DFT results

Q: What does ωB97M-V//r2SCAN+rVV10 give for the reaction Ru(EtCp)2 → Ru(EtCp)* + EtCp* (Ru(EtCp)2 = bis(ethylcyclopentadienyl)ruthenium) on unpassivated a-HfO2 slab without adsorbates (simulation cell cross-section 1.19 nm²) (remark: r2SCAN+rVV10 missed its lab check on barriers; a lower path may exist; crowded by its periodic images; one patch of a glass that a learned potential made)?
A: The activation energy Ea referenced to the adsorbed state is 2.65 eV.

Task: estimate the RPBE//r2SCAN+rVV10 result for the reaction C4H10O3P* + H2O → BuPO3H2 + OH* at a full inhibitor layer of butylphosphonic acid (bound by BuPO3H2 → PC4H10O3* + ½ H2; 5.6 per nm²) on bare TiN(100) surface (simulation cell cross-section 1.78 nm²) (remark: r2SCAN+rVV10 missed its lab check on layers' densities and losses; a higher saddle may lie on the way; its electronic state is in doubt).
Answer: activation energy Ea referenced to the adsorbed state 2.29 eV